Simulation summary

rhombohedral CdAl$_{4}$P$_{4}$Se in R3m, neutral vacancy on the phosphorus sublattice (site 3 of 4), vs. pure elements, 40 atoms/cell
functional: PET-OMat-S (machine-learned potential)
formation energy E$_{f}$: 3.82 eV

Ir2PtNiAl4 in P4mm, neutral Al vacancy (next to 6 Al, 4 Ir and 4 Pt), 32-atom cell, from the pure elements
functional: GAM
formation energy E$_{f}$: 2.45 eV

monoclinic cadmium mercury zinc sulfide (Cd$_{2}$HgZn$_{2}$S$_{5}$) in Cm, neutral vacancy on the zinc sublattice (site 1 of 2), vs. pure elements, 30 atoms/cell
functional: DFT-r2SCAN
formation energy E$_{f}$: 4.48 eV

cubic palladium bismuth telluride (PdBiTe) in P2$_{1}$3, neutral hydrogen interstitial, vs. pure elements, 24 atoms/cell
functional: rev-vdW-DF2
formation energy E$_{f}$: 0.55 eV